Calculations on the lanthanum platinum silicide LaPt2Si2 (P4/nmm) (r2SCAN lattice parameters and atomic positions) with r²SCAN + SOC yield a product ρλ of resistivity and mean free path (constant mean free path, along a) of 10.7 ×10⁻¹⁶ Ω m², a product ρλ of resistivity and mean free path (constant mean free path, along c) of 50.7 ×10⁻¹⁶ Ω m² and a product ρλ of resistivity and mean free path (constant mean free path, from the conductivity's mean over directions) of 14.5 ×10⁻¹⁶ Ω m².

Calculations on spinel CuRh2S4 (Fd-3m) (r2SCAN structure) with PBEsol yield a product ρλ of resistivity and mean free path (constant mean free path) of 25.7 ×10⁻¹⁶ Ω m².